Calculated properties

Calculations on interstitial F at the Ga core of the 90° Shockley partial in GaSb [F-43m] (Burgers vector 1/6⟨112⟩, line along ⟨110⟩, glide plane (111), core structure: glide set, with the double-period reconstruction, one defect per 17.3 Å of line) with r2SCAN yield a nearest-neighbour distance of F in the bulk, charge state -1 of 2.02 Å and a Löwdin atomic charge on F in the bulk (q = -1) of -0.56 e.

With RPBE//r2SCAN+rVV10, we obtain for the etch step (*Ge)3GeBr + HF(g) → (*Ge)2GeBrF + *GeH (HF breaking the Ge-Ge back bond) on Ge(111) with one H on each top Ge atom (simulation cell with a 1.25 nm² cross-section parallel to the surface) (remark: r2SCAN+rVV10 missed its lab check on barriers) an intrinsic activation energy (relative to the adsorbed reactant) of 2.41 eV, an E_TS − E_separated reactants of 2.31 eV and a reverse barrier of 1.29 eV.

With optB86b-vdW, we obtain for a bilayer of WSiGeN4 (N-Si-N-W-N-Ge-N from the bottom) on WSiGeN4 (N-Ge-N-W-N-Si-N from the bottom) midway between AbBcBbA BcCaCcB and AbBcBbA CaAbAaC stacking (stacking order: bottom → top, anions: uppercase) (remark: not checked against measurements) a ΔE relative to AbBcBbA BcCaCcB stacking of 13.60 meV per unit cell and a vertical distance between the nearest atomic planes of adjacent layers of 3.073 Å.

With r2SCAN, we obtain for substitutional Mo on the W site neighboring a H interstitial in 2H-WSe2 [P63/mmc] (2H polytype, at the measured lattice, charge 0, C2v symmetry, local vibrational mode: the 2nd highest of 3) a fractional contribution of the defect's hydrogen atom to the kinetic energy of the mode of 0.99 and an angle between the c axis and the displacement of the defect H atom of 89 °.